DFT results

GGA-PBEsol run on Cu2ZnHfS4 [Pmn2_1] (remark: doubtful) finished: electron effective mass m* = 1.09 mₑ
GGA-PBEsol run on CoNi5Si6 [Pmm2] finished: lowest optical phonon frequency at Γ (imaginary shown as negative) = 97.08 cm⁻¹